Computed values

[r2SCAN] LaNi2In2 (P4/nmm), (100) surface, no spin: E_surf = 1.09 J/m²
[LDA] ruthenium silicide (Ru2Si) (No. 62), (210) surface: E_surf = 2.57 J/m²
[r2SCAN] cesium lithium terbium chloride (Cs2LiTbCl6) (No. 225), (111) surface: E_surf = 0.19 J/m²
[r2SCAN] strontium iridium gallium silicide (SrIr2GaSi) (No. 129), (201) surface: E_surf = 1.40 J/m²
[r2SCAN] sulvanite Cu3NbTe4 (P-43m), (110) surface: E_surf = 0.54 J/m²
[r²SCAN+rVV10] Mn-Fe compound Mn3Fe (No. 47), (001) surface: E_surf = 2.03 J/m²
[r2SCAN] Nd-Rh-Al compound Nd2Rh3Al9 (No. 63), (310) surface: E_surf = 1.64 J/m²
[r2SCAN] hexagonal Li2O2 (No. 194), (20-21) surface (remark: may be polar): E_surf = 0.98 J/m²
[r2SCAN] nickel tantalum oxide (NiTaO4) (No. 13), (111) surface: E_surf = 1.65 J/m²
[r2SCAN] lanthanum iron rhodium silicide (La2FeRhSi2) (No. 115), (001) surface: E_surf = 0.45 J/m²
[r²SCAN+rVV10] lanthanum copper oxide (La4Cu2O) (No. 12), (001) surface: E_surf = 1.08 J/m²
[r²SCAN+rVV10] lanthanum niobium oxide (LaNb3O9) (No. 12), (001) surface: E_surf = 1.12 J/m²